Computed values

Within TM, Ti2N2O (P-3m1, no. 164) is found to have a volume per atom of 10.0 A^3/atom. Mn2WB4 (Immm, no. 71) (+3% biaxial strain in the (010) plane) was studied in r²SCAN, where its N(E) within ~0.2 eV of EF equals 0.365 states/eV per atom, its spin polarization P close to the Fermi level equals -8.01 % and its maximum local spin moment equals 2.523 μ_B. Within MACE-MPA-0 (machine-learned potential), GaCd2LiTe4 (I-4, no. 82) is found to have a single-crystal elastic constant C44 of 17.64 GPa, a Poisson's ratio (Hill) of 0.308, a longitudinal sound velocity vl (polycrystalline) of 3.000 km s⁻¹, a vt (polycrystal) of 1.580 km s⁻¹ and a Debye temperature from elastic wave velocities of 163.1 K. Within r²SCAN, AuV5C2 (Immm, no. 71) is found to have a volume per atom of 11.7 A^3/atom.